Simulation summary

Task: estimate the DFT (LDA) result for monoclinic MgVPO6 (#8) (remark: doubtful: the cell and its end members may not have kept one structure).
Answer: enthalpy of mixing ΔH_mix from the C2/m end members MgV2O6 and MgP2O6 4.310 meV/atom